Simulation summary

Task: estimate the r2SCAN+rVV10 shifted to the HSE06 gap result for PdF2 (palladium(II) fluoride) in P2_1/c.
Answer: direct absorption edge (α = 1 μm⁻¹) 2.85 eV, calculated excess of the optical onset over the energy gap 0.15 eV, direct absorption edge (α = 10 μm⁻¹) 3.05 eV, optical absorption coefficient for vertical transitions at a wavelength of 589 nm 0.00 per μm and η_max of an ideal 0.5 μm thick solar cell (direct transitions only) 6.1 %